Computed values

| Crystal | Symmetry | Theory | Density of states within about 0.2 eV of the Fermi level [states/eV per atom] |
|---|---|---|---|
| Ag₅Pd₃ | I4/mmm, No. 139 | DFT (LDA) | 0.365 |